Computed values

Task: estimate the PBEsol result for In2AlP2Sb [P3m1].
Answer: theoretical band-gap energy 0.00 eV

Task: estimate the TPSSh result for monoclinic ordered Sr0.75Ca0.25Se2 [P2, No. 3].
Answer: theoretical band-gap energy 1.36 eV

Task: estimate the r2SCAN+D3(BJ) result for Mg2LaNbO6 [R3].
Answer: theoretical band-gap energy 4.09 eV

Q: What does HSE06 give for tetragonal Y-Zr-Al compound YZr2Al [P4/mmm, No. 123]?
A: The theoretical band-gap energy is 0.00 eV.

Task: estimate the HSE12s result for V2Ru3Ir3 [P-6m2].
Answer: theoretical band-gap energy 0.00 eV

Q: What does r2SCAN give for tetragonal BaBe2As2 (barium beryllium arsenide) [I4/mmm, No. 139] (on the lattice of BaBe2P2)?
A: The theoretical band-gap energy is 0.18 eV.

Task: estimate the AM05 result for tetragonal Ni-Zn-Al compound NiZnAl [P4_2/mmc, No. 131].
Answer: theoretical band-gap energy 0.00 eV

Task: estimate the HSE12s result for trigonal AlIn2NSb2 [P3m1, No. 156] (at 4 GPa).
Answer: theoretical band-gap energy 0.00 eV

Q: What does WC give for GaPbO3 [P-31m]?
A: The theoretical band-gap energy is 0.00 eV.

Q: What does TM give for PbCdS2 [R-3m]?
A: The theoretical band-gap energy is 1.05 eV.

Q: What does LDA (VWN) give for trigonal BiTeF [P3m1, No. 156] (-0.8% uniaxial strain along [11-20])?
A: The theoretical band-gap energy is 1.13 eV.

Q: What does HSE06 give for monoclinic SnCdLi2S3Se [Cm, No. 8]?
A: The theoretical band-gap energy is 2.69 eV.

Q: What does PBEsol give for orthorhombic Pt-Pd compound Pt5Pd [Cmmm, No. 65] (+1.5% shear strain between [001] and [100])?
A: The theoretical band-gap energy is 0.00 eV.

Q: What does WC give for ZnHfN2 [I-42d]?
A: The theoretical band-gap energy is 2.11 eV.

Q: What does RS-DDH give for tetragonal Cd5OS4 [I-4m2, No. 119]?
A: The theoretical band-gap energy is 1.88 eV.

Q: What does optB86b-vdW give for monoclinic Y6P3TeS2 [C2/m, No. 12] (+3.38% shear strain between [100] and [010])?
A: The theoretical band-gap energy is 0.00 eV.